Q: What does PET-MAD-S 1.6+D3(BJ) (machine-learned potential) give for Ba6S5 in C2/m?
A: The shear modulus (Hill average) is 22.73 GPa, the Young's modulus (Hill average) is 57.53 GPa, the Poisson's ratio (Hill average) is 0.265, the longitudinal speed of sound in a polycrystal is 4.097 km/s, the transverse speed of sound in a polycrystal is 2.316 km/s and the elastic Debye temperature is 234.3 K.

Q: What does PET-MAD-S 1.6+D3(BJ) (machine-learned potential) give for ordered Hg0.75Zn0.25S0.5Te0.5 in Amm2?
A: The shear modulus (Hill average) is 15.79 GPa, the Young's modulus (Hill average) is 42.94 GPa, the highest zone-centre vibration of the computed cell is 263.2 cm⁻¹, the Poisson's ratio (Hill average) is 0.360, the longitudinal speed of sound in a polycrystal is 3.154 km/s and the transverse speed of sound in a polycrystal is 1.476 km/s.

Task: estimate the MACE-MPA-0 (machine-learned potential) result for LaAuGaAl2 in Imm2.
Answer: shear modulus (Hill average) 41.23 GPa, Young's modulus (Hill average) 105.9 GPa, Poisson's ratio (Hill average) 0.284, longitudinal speed of sound in a polycrystal 4.337 km/s, transverse speed of sound in a polycrystal 2.380 km/s and elastic Debye temperature 286.5 K

Task: estimate the PET-OMAD-S (machine-learned potential) result for Au2AgIn in P4/mmm.
Answer: shear modulus (Hill average) 15.35 GPa, Young's modulus (Hill average) 44.07 GPa, Poisson's ratio (Hill average) 0.435, longitudinal speed of sound in a polycrystal 3.058 km/s, transverse speed of sound in a polycrystal 1.036 km/s and elastic Debye temperature 134.1 K

Task: estimate the PET-MAD-S 1.6 (machine-learned potential) result for RhCu5 in Cmmm.
Answer: shear modulus (Hill average) 59.02 GPa, Young's modulus (Hill average) 156.5 GPa, Poisson's ratio (Hill average) 0.325, longitudinal speed of sound in a polycrystal 4.837 km/s, transverse speed of sound in a polycrystal 2.461 km/s and elastic Debye temperature 359.2 K

Task: estimate the LDA result for NaH (sodium hydride) in Fm-3m.
Answer: shear modulus (Hill average) 23.07 GPa, Young's modulus (Hill average) 54.19 GPa, elastic constant C11 56.03 GPa, elastic constant C12 13.59 GPa and elastic constant C44 24.40 GPa

Q: What does PET-OMAD-S (machine-learned potential) give for B2 ScIr in Pm-3m?
A: The shear modulus (Hill average) is 64.04 GPa, the Young's modulus (Hill average) is 170.0 GPa, the elastic constant C11 is 218.1 GPa, the elastic constant C12 is 137.0 GPa, the elastic constant C44 is 86.98 GPa and the Poisson's ratio (Hill average) is 0.327.

Task: estimate the GGA-PBEsol result for ordered In0.4Ga0.6P0.6As0.4 in R3m.
Answer: shear modulus (Hill average) 38.06 GPa, Young's modulus (Hill average) 96.47 GPa, elastic constant C11 124.1 GPa, elastic constant C12 42.89 GPa, elastic constant C13 36.66 GPa and elastic constant C33 141.9 GPa

Task: estimate the GGA-PBEsol result for ordered Cd0.4Zn0.6S0.6Te0.4 in R3m.
Answer: shear modulus (Hill average) 20.41 GPa, Young's modulus (Hill average) 54.61 GPa, elastic constant C11 81.90 GPa, elastic constant C12 43.18 GPa, elastic constant C13 36.94 GPa and elastic constant C33 108.9 GPa

Task: estimate the GGA-PBEsol result for Cs2AcLaSe4 in P2/m.
Answer: shear modulus (Hill average) 18.01 GPa, Young's modulus (Hill average) 45.77 GPa, Poisson's ratio (Hill average) 0.271, longitudinal speed of sound in a polycrystal 3.244 km/s and transverse speed of sound in a polycrystal 1.819 km/s

Task: estimate the GGA-PBEsol result for ordered SnS0.2Se0.6Te0.2 in R3m.
Answer: shear modulus (Hill average) 31.61 GPa, Young's modulus (Hill average) 79.52 GPa, elastic constant C11 95.97 GPa, elastic constant C12 27.84 GPa, elastic constant C13 42.01 GPa and elastic constant C33 76.58 GPa

Q: What does MACE-MPA-0 (machine-learned potential) give for Sc2SnGeO7 in Cm?
A: The shear modulus (Hill average) is 43.06 GPa, the Young's modulus (Hill average) is 115.1 GPa, the highest zone-centre vibration of the computed cell is 879.2 cm⁻¹, the Poisson's ratio (Hill average) is 0.336, the longitudinal speed of sound in a polycrystal is 6.368 km/s and the transverse speed of sound in a polycrystal is 3.165 km/s.

Task: estimate the PET-MAD-S 1.6+D3(BJ) (machine-learned potential) result for ordered In0.8Al0.2As0.2Sb0.8 in R3m.
Answer: shear modulus (Hill average) 22.01 GPa, Young's modulus (Hill average) 57.29 GPa, elastic constant C11 81.48 GPa, elastic constant C12 32.78 GPa, elastic constant C13 28.84 GPa and elastic constant C33 88.77 GPa

Q: What does r²SCAN give for TiAu4Ag in C2/m?
A: The shear modulus (Hill average) is 30.58 GPa, the Young's modulus (Hill average) is 85.57 GPa, the Poisson's ratio (Hill average) is 0.399, the longitudinal speed of sound in a polycrystal is 3.463 km/s, the transverse speed of sound in a polycrystal is 1.420 km/s and the elastic Debye temperature is 185.3 K.

Q: What does SevenNet-l3i5 (machine-learned potential) give for B4PAs2Sb in R3m?
A: The shear modulus (Hill average) is 66.80 GPa, the Young's modulus (Hill average) is 170.8 GPa, the elastic constant C11 is 226.8 GPa, the elastic constant C12 is 89.66 GPa, the elastic constant C13 is 70.72 GPa and the elastic constant C33 is 239.2 GPa.

Task: estimate the PET-OMat-S (machine-learned potential) result for Mg2Sc2Au3Zn in P-4m2.
Answer: shear modulus (Hill average) 31.10 GPa, Young's modulus (Hill average) 83.56 GPa, elastic constant C11 143.7 GPa, elastic constant C12 43.89 GPa, elastic constant C13 78.51 GPa and elastic constant C33 110.5 GPa